Simulation summary

According to HISS, C10H4Br2N4S4 (space group P21/c) (pressure: 4 GPa) has a calculated energy band gap of 2.0 eV.
According to r2SCAN, Fe2VS4 (space group Cm) (remark: doubtful: the cells may be in different spin or electronic states, so their differences needn't come from the stated change) has an average volume per atom of 14 A^3/atom.
At the HSE06 level, HfW3N2 (space group P4mm) shows a bulk modulus K of 328 GPa.
According to vdW-DF2, CuPt5 (space group P-62m) (remark: doubtful: it includes the strain energy of another functional's geometry) has an E − E(Cmmm) of 68.81 meV per atom.
At the r2SCAN level, InPd5 (space group Cmmm) (under +3.6% shear between [010] and [100]) shows a density of states N(E) averaged over approximately EF ± 0.2 eV of 0.837 states/eV per atom, an elastic strain energy of 5.116 meV per atom and a shear stress of 2.891 GPa.
At the HSE06 level, Cr10W (space group C2/m) (ε_biax = +1% in the (010) plane) shows a density of states N(E) averaged over approximately EF ± 0.4 eV of 0.441 states/eV per atom, an elastic strain energy of 4.260 meV per atom and an average of the two in-plane principal stresses (tension taken as positive) of 5.851 GPa.
According to PBEsol, BaRh2Bi2 (space group I4/mmm) has a calculated energy band gap of 0.0 eV.
At the SevenNet-0+D3(BJ) (machine-learned potential) level, PtLi2Cl6 (space group Fm-3m) shows a frequency of the lowest Γ-point optical mode (negative values denote imaginary frequencies) of -197.1 1/cm.
At the PBEsol level, Cs2TeCl4I2 (space group I4/m) shows an average volume per atom of 36 A^3/atom.
According to r2SCAN+rVV10, Pb2SSe (space group R3m) has an average volume per atom of 28 A^3/atom.
At the MS1 level, Ni4TiS4 (space group I-42m) shows a formation energy of -0.4 eV/atom.
According to AM05, CrPd6Zn (space group P4/mmm) (spins up-up-down) (remark: doubtful) has an E − E(FM start) of -31.45 meV per Cr atom.
According to BLYP, Ga6Hg2CdHf3 (space group C2/m) has a density of states N(E) averaged over approximately EF ± 0.4 eV of 0.335 states/eV per atom.
According to MACE-MPA-0 (machine-learned potential), Sc4AsTeSeS (space group Imma) (Imma order with 100% unlike pairs) has a bulk modulus K of 77 GPa.
According to PET-MAD-S 1.6 (machine-learned potential), Al2In2PbSrTe8 (space group P422) has a bulk modulus K of 26 GPa.
According to PBEsol, Co5FeCr6 (space group Immm) has a lattice parameter a of 3.965 Å, a unit cell dimension b of 5.602 Å, a lattice parameter c of 11.90 Å, a crystal density of 8.323 g/cc and a mean distance to the closest neighbouring atom of 2.422 Å.